{"compound": "Ta3AsP2", "space_group": "P-6m2", "system": "(11-20) surface, 5.0 Å film", "method": "r²SCAN", "surface formation energy [J/m^2]": 2.25}
{"compound": "orthorhombic YNiAl2", "space_group": "Cmmm", "system": "(100) face, film thickness 6.2 Å", "method": "MACE-MPA-0 (machine-learned potential)", "surface formation energy [J/m^2]": 1.33}
{"compound": "IrCu3Al6", "space_group": "P3m1", "system": "(11-20) surface, 8.3 Å film", "method": "HSE", "remark": "doubtful: it includes the strain energy of another functional's geometry", "surface formation energy [J/m^2]": 1.38}
{"compound": "hexagonal Mg3ZnAl3", "space_group": "P63/m", "system": "(10-11) face, film thickness 7.7 Å", "method": "r²SCAN", "surface formation energy [J/m^2]": 0.91}